Q: What does DD-PBE0 give for hydrogen interstitial in low-density a-InGaZnO4 with a density of 5.53 g cm⁻³ (168-atom cell, configuration 3, Fermi energy at the conduction band edge, ½H2 reference) (remark: a learned potential made the glass; not checked against measurements; includes a lasting rearrangement of the glass)?
A: The formation energy E_f at the most favorable site for OH with two neighboring trapped electrons at charge -1 is -0.45 eV.

Task: estimate the r2SCAN+rVV10 result for a free-standing (111) film of 5 cation layers cut from polar orthorhombic (Pca21) HfO2 (polar axis c, with 4 × (O replaced by NH) on each face per 45 Å² cell) (remark: not checked against measurements).
Answer: effective co-ordination number of cation layer 1, counting inwards from the face with positive bound polarisation charge 5.7, effective co-ordination number of cation layer 2, counting inwards from the face with positive bound polarisation charge 6.7, effective co-ordination number of cation layer 3, counting inwards from the face with positive bound polarisation charge 6.6, effective co-ordination number of cation layer 4, counting inwards from the face with positive bound polarisation charge 6.6 and effective co-ordination number of cation layer 5, counting inwards from the face with positive bound polarisation charge 5.9

Task: estimate the HSE06 ΔSCF on r2SCAN+rVV10 geometries result for an F atom (bonded to C; one of 2 alike) of intact adsorbed CF2 on amorphous Al2O3 with 7.2 OH per nm² (coverage 0.90 per nm²) (remark: its lab check passed, but had no case like this; one small patch, and a learned potential made the glass; the surface is metastable, as it has a lower form; at best metastable, as a reacted form is lower; a bond of the surface opens).
Answer: F 1s core-level binding energy (CLBE, from the surface's pre-adsorption vacuum level, aligned to one measured peak) 690.93 eV

Q: What does r2SCAN+rVV10//rev-vdW-DF2 give for IrOCp adsorbed on Ir(211) (remark: the same calculation in rev-vdW-DF2 missed its lab check; some starts fell apart, so it may be short-lived)?
A: The formation energy taking Ir(s), CH4(g), H2O(g) and H2(g) as the reference states is 4.77 eV.

Q: What does PBEsol give for Sc3Cu4Ge4 [Immm] (r2SCAN structure, axes a < b < c)?
A: The resistivity–mean free path product for transport along a, constant-λ approximation is 22.5 ×10⁻¹⁶ Ω m², the product of bulk resistivity and electron mean free path for current along b, with constant mean free path is 26.2 ×10⁻¹⁶ Ω m², the resistivity–mean free path product for transport along c, constant-λ approximation is 47.2 ×10⁻¹⁶ Ω m² and the ρ0λ from the directionally averaged conductivity in the constant-mean-free-path approximation is 28.9 ×10⁻¹⁶ Ω m².

Task: estimate the HSE06-D3(BJ)//r2SCAN+rVV10 result for the reaction Mo(C6H6)2 → Mo(C6H6)* + C6H6 on amorphous WO3 with 4.1 OH per nm² (a model of tungsten's native oxide) (1.46 nm² cell) (remark: r2SCAN+rVV10 missed its lab check on barriers; a lower path may exist; a structure isn't fully relaxed; from a constrained structure, not a true saddle; its electronic state is in doubt; may be too low, as electrons probably enter the slab's coarsely sampled conduction band; one patch of a glass that a learned potential made).
Answer: transition-state energy relative to the separated reactants 0.00 eV

Q: What does ωB97M(2)//PBE0-D3(BJ) give for the gas-phase reaction LaCl2(OtBu) → LaCl2 + OtBu (remark: not checked against measurements)?
A: The DH_298 (bond dissociation enthalpy) is 500.6 kJ/mol.

Task: estimate the rev-vdW-DF2 result for an ordered monolayer of the carboxylic acid C13H26O2 (R-COOH → RCOO* + ½ H2, R = dodecyl) on bare TiN(100) (3.2 molecules per nm², 2 per cell) (remark: this kind of calculation missed its lab check).
Answer: monolayer height, measured from the uncoated surface's highest atom to the molecules' highest atom with H omitted 11.3 Å

Task: estimate the harmonic transition-state theory on optB88-vdW//rev-vdW-DF2 result for the reaction BH3* + Cl* → BH2* + HCl* on Mo(110) precovered with 8.9 Cl per nm² (1.12 nm² cell) (remark: the same calculation in rev-vdW-DF2 missed its lab check on clean surfaces' barriers; the layer rearranges into a higher form than its reference, and a lower one may exist).
Answer: 200 °C forward rate constant per site at unit coverages, log10(k/s⁻¹) 2.5, 300 °C forward rate constant per site at unit coverages, log10(k/s⁻¹) 4.5, 400 °C forward rate constant per site at unit coverages, log10(k/s⁻¹) 5.9 and common logarithm of the rate constant of the back reaction in s⁻¹ per site, at 300 °C and unit coverages 4.6

Q: What does r²SCAN give for B at the W(001)/TiN(001) coincidence interface (interfacial solute density of one atom per 0.80 nm², 8:9 surface cells in coincidence at 45°, TiN side strained by -0.2% and -0.2%) (remark: not checked against measurements; an idealized interface, with no sites tried inside the TiN)?
A: The fracture-surface segregation energy of an interstitial solute relative to bulk W, solute on the W side (negative if bound) is -4.18 eV.

Task: estimate the r2SCAN+rVV10 result for the band of the antisymmetric N-H stretch of NH2 bonded to Hf and Si (mixed with the N-H stretch of weakly hydrogen-bonded NH bonded to two Si; one mode per cell) at the reacting site after the step N-H* + Hf(NEtMe)4 → N-Hf(NEtMe)3* + HNEtMe on (0001) face of beta-Si3N4 carrying 6.0 NH2 sites and 6.0 NH sites per nm² (lateral cell size 1.5 nm²) (remark: the product may have lower forms).
Answer: ⟨d⟩ of the stretching bonds 1.016 Å, interatomic force constant along the bond axis, from the Cartesian Hessian 40.0 eV/Å² and portion of the band attributable to the stated motion 67 %

Task: estimate the r²SCAN result for interstitial He in TaN [P-6m2] (most stable site, He next to 3 N and 6 Ta).
Answer: minimum He-N distance 1.83 Å, minimum He-Ta distance 2.26 Å and distance between the He atom and the closest N site of the perfect lattice 1.70 Å

Task: estimate the scalar-relativistic MP2 result for a neutral Ne atom interacting with a neutral V atom in vacuum (lowest-lying state found, central collision (b = 0), energy in the centre-of-mass frame) (remark: not checked against measurements).
Answer: classical turning point at 1000 eV 0.4002 Å and classical turning point at 3000 eV 0.2473 Å

Task: estimate the HSE06 result for V3CAs [Cmcm] (relaxed using the r2SCAN functional, a the shortest axis and b the longest).
Answer: resistivity–mean free path product for transport along a, constant-λ approximation 11.8 ×10⁻¹⁶ Ω m², product of bulk resistivity and electron mean free path for current along b, with constant mean free path 17.6 ×10⁻¹⁶ Ω m², resistivity–mean free path product for transport along c, constant-λ approximation 11.3 ×10⁻¹⁶ Ω m² and ρ0λ from the directionally averaged conductivity in the constant-mean-free-path approximation 13.0 ×10⁻¹⁶ Ω m²

Q: What does CCSD(T)//ωB97X-D3(BJ) give for the dissociative (e,2e) reaction of gas-phase WF3Cl2 leading to neutral WF3Cl and the Cl⁺ ion (remark: not checked against measurements; a ground state's spin is unsure)?
A: The minimum energy thermochemically required for the reaction at 0 K is 16.18 eV.

Q: What does r²SCAN give for C14 Laves phase KPb2 (r²SCAN geometry)?
A: The resistivity–mean free path product for transport along a, constant-λ approximation is 21.7 ×10⁻¹⁶ Ω m², the resistivity–mean free path product for transport along c, constant-λ approximation is 22.7 ×10⁻¹⁶ Ω m² and the ρ0λ from the directionally averaged conductivity in the constant-mean-free-path approximation is 22.0 ×10⁻¹⁶ Ω m².